DFT results

| compound | symmetry | theory | remark | hole eff. mass (directional harmonic avg.) [m_0] |
|---|---|---|---|---|
| orthorhombic Ge2ZrTiO6 | Pmm2 | r²SCAN | doubtful | 0.679 |
| orthorhombic Sr2ScTaO6 | Pmm2 | PBEsol | doubtful | 1.443 |